Computed values

Crystal  Symmetry  Case  Functional  Remark  Result
scandium aluminum oxide (ScAlO3)  R32, rhombohedral  -  RPBE  -  calculated band gap 4.4 eV
Hf5ZrN6  C2/m  -  PET-OMAD-S (machine-learned potential)  without LO-TO splitting  maximum zone-center phonon frequency (no LO-TO splitting) 567 cm⁻¹
potassium copper gallium bromide (K2CuGaBr6)  Fm-3m, cubic  at a pressure of 3 GPa  PET-OMat-S (machine-learned potential)  -  atomic volume 27 Å3/atom
zinc hafnium tin oxide (Zn2HfSnO6)  R3, rhombohedral  -  DFT-r2SCAN  -  atomic volume 11 Å3/atom
Cu3VO4  I-42m  at 4 GPa  AM05  -  atomic volume 11 Å3/atom
ordered Zr0.25Ti0.75O2  C222, orthorhombic  -2.4% (100) biaxial strain  DFT-PBEsol  -  d_max from O to its first coordination shell 2.094 Å; ε⊥ (normal to the (100) plane) 2.768 %
Cd2Zn3SeTe4  R3m, rhombohedral  at a pressure of 1.5 GPa  DFT-r2SCAN  -  unit cell dimension a 4.339 Å; unit-cell edge length c 53.45 Å; crystallographic density Dx 5.776 g/cm^3; nearest-neighbor distance averaged over all atoms 2.625 Å; minimum first-shell coordination distance d_min of Cd 2.619 Å; d_max from Cd to its first coordination shell 2.807 Å
ordered Ge0.5Si0.5C  P3m1, trigonal  +1% (0001) biaxial strain  PET-OMat-S+D3(BJ) (machine-learned potential)  -  atomic volume 11 Å3/atom
cobalt nickel silicide (CoNiSi4)  P4/nmm, tetragonal  [001]–[100] shear strain: +3.6%  PET-OMat-S (machine-learned potential)  -  strain-induced change in total energy 3.287 meV/atom; σ_shear 2.284 GPa
NaLaHfZrO6  I-4, tetragonal  -  HSE06@PBE  -  calculated band gap 5.9 eV
Nb2CN  Fd-3m, cubic  -  DFT-PBE  -  crystallographic density Dx 7.927 g/cm^3; nearest-neighbor distance averaged over all atoms 2.207 Å; unit cell dimension a 8.921 Å
PtFe  R-3m  +1.5% shear strain between [0001] and [1-100]  MEAM (force field)  -  strain-induced change in total energy 0.572 meV/atom; σ_shear 0.896 GPa